MgTaSbO6 (P42nm) / r2SCAN+rVV10 / formation energy per atom: -2.59 eV/atom
Sc4B (I4/mmm, No. 139) / r2SCAN / formation energy per atom: -0.06 eV/atom
LaCeAl2O6 (I-42m, No. 121) / r2SCAN (remark: the magnetic order is undecided) / largest atomic magnetic moment: 0.95 μB / volume magnetization μ_0M: 0.11 T / energy advantage of parallel spin alignment over the best alternative arrangement: 0.0 meV per magnetic atom
Mg4Co5Ru3 (P-6m2), double counting: fixed, bands: pbesol, kelvin: 600 / PBEsol+DMFT at 600 K with a fixed double counting, paramagnetic / energy gap from paramagnetic DMFT: 0.0 eV / DMFT quasiparticle mass enhancement m*/m_b: 1.80 / coefficient of the T-linear electronic heat capacity per formula unit in DMFT: 64.9 mJ/(mol K²) / maximum single-axis long-lived local moment of the paramagnetic phase from DMFT: 0.70 μB / largest single-axis instantaneous local moment from dynamical mean-field theory: 1.53 μB
WRe3 (P4_2/mmc, No. 131) / r2SCAN / mass per unit volume: 20.33 g/cc / decomposition energy ΔE_d (compound minus competing phases): 118 meV/atom / cohesion energy: 7.55 eV/atom / total DOS at the Fermi energy: 0.69 per eV per atom
Co2B6O9ClF2(NO3) (P3, No. 143) / r2SCAN+U+rVV10 / mass per unit volume: 3.09 g/cc / decomposition energy ΔE_d (compound minus competing phases): 52 meV/atom
Ru2VO5 (Cc, No. 9) / r2SCAN+U / mass per unit volume: 6.53 g/cc / total DOS at the Fermi energy: 0.363 per eV per atom
NbMn2C2(0001) surface (R-3m, No. 166) / r2SCAN / γ_surf: 1.54 J/m2
ScInO3 (C2/m, No. 12) / r2SCAN / volume per atom: 12.6 Å³ per atom
CuMoO3 (C2/c, No. 15) / r2SCAN / magnetic moment: 0.00 μ_B/atom
FePt6Cu (Fm-3m), (111) surface / r2SCAN / γ_surf: 1.75 J/m2
RbCaSb (P4/nmm, No. 129) / r2SCAN+rVV10 / modulus of elasticity in shear: 10 GPa / Young modulus: 26 GPa
Ta2Ge (P4/nmm) / the learned potential PET-MAD, at its own relaxed structure and not DFT's / V_0 (MLIP-relaxed structure): 16.95 Å³ per atom / formation energy from a machine learning potential at its own optimized geometries: -0.281 eV/atom / machine-learned force field energy above the hull of competing phases at MLFF-optimised geometries: 103 meV/atom
Ga3VO6 (F222, No. 22) / r2SCAN+U / volume per atom: 10.7 Å³ per atom
AcVO3 (Imma, No. 74) / r2SCAN+U / mass per unit volume: 8.57 g/cc / decomposition energy ΔE_d (compound minus competing phases): -165 meV/atom
V3Si2O5(OH)4 (P31m, No. 157) / r2SCAN+U (remark: the magnetic order is undecided) / largest atomic magnetic moment: 2.20 μB / volume magnetization μ_0M: 0.00 T / energy advantage of parallel spin alignment over the best alternative arrangement: -129 meV per magnetic atom
Bi2ZnTiO6 (P312, No. 149) / r2SCAN+D4 / bulk modulus: 150 GPa
Mg3Ga2O4 (Pm, No. 6) / r2SCAN / magnetic moment: 0.00 μ_B/atom
CuGeC (P3, No. 143) / r2SCAN / mass per unit volume: 5.36 g/cc / decomposition energy ΔE_d (compound minus competing phases): 75 meV/atom / cohesion energy: 5.05 eV/atom / total DOS at the Fermi energy: 0.13 per eV per atom
CaCdVO3Te (P1) / r2SCAN / calculated E_gap: 0.78 eV
Ni2Pd2Cu (I4/mmm, No. 139) / r2SCAN / largest atomic magnetic moment: 0.89 μB / volume magnetization μ_0M: 0.36 T / absolute DOS spin polarization at E_F: 46 % / energy advantage of parallel spin alignment over the best alternative arrangement: 4.9 meV per magnetic atom
BiTi2O5 (C2/m, No. 12) / r2SCAN+U+rVV10 / volume per atom: 13.0 Å³ per atom
MnPdGe (Pnma), (100) surface / r2SCAN / work function φ: 4.20 eV
Mn2Rh2S5 (Cmcm, No. 63) / r2SCAN+rVV10 / mass per unit volume: 5.33 g/cc / decomposition energy ΔE_d (compound minus competing phases): 129 meV/atom / cohesion energy: 4.49 eV/atom